DFT results

r2SCAN meta-GGA predicts that Mg2Rh5AlSi2 in P4/mbm has a magnitude of the Al quadrupole coupling constant of 2.96 MHz, a maximum aluminum nuclear quadrupole resonance (NQR) frequency of 0.887 MHz, an electric field gradient Vzz at Si of -1.34 ×10²¹ V/m² and an EFG asymmetry parameter η at the Si site of 0.53.
r2SCAN+rVV10 gives La4AsSe3 in Cmmm an As 4p-band center vs. EF (occupied states) of -2.77 eV, a number of 4p electrons per selenium atom in filled states of 4.5 and a Se 4p-band center vs. EF (occupied states) of -4.39 eV.
r2SCAN meta-GGA gives La4Si7 in C222_1 an average QTAIM charge of La of 1.42 e and an average QTAIM charge of Si of -0.81 e.
r2SCAN+U+rVV10 predicts that Rb2MgMnBr6 in R-3m has a mn* parallel to the (001) plane of 0.39 m_e and an electron effective mass me* along the c direction of 1.6 m_e.
r2SCAN+U gives La3MoO6 in R-3 a number of 2p electrons per oxygen atom in filled states of 4.8 and an O 2p-band center vs. VBM (occupied states) of -3.01 eV.
r2SCAN+rVV10 gives Ba5RhBi2 in Pbam an average QTAIM charge of Ba of 1.10 e, an average QTAIM charge of Rh of -1.90 e and an average QTAIM charge of Bi of -1.81 e.
r2SCAN+rVV10 predicts that FrBaNbS4 in P2_1/m has a b-axis electron effective mass of 2.0 m_e, an effective mass mn* for electrons 6° away from the a axis of 3.1 m_e and an effective mass of electrons at an angle of 6° to the normal of the ab plane of 5.0 m_e.
HSE06 hybrid DFT predicts that CaCuF6 in P-1 has a calculated Eg (direct) of 2.15 eV.